Calculated properties

With r2SCAN, we obtain for Lu12AsPS8 in Amm2 a mean bond length at the P site for 8-fold coordination of 2.905 angstrom.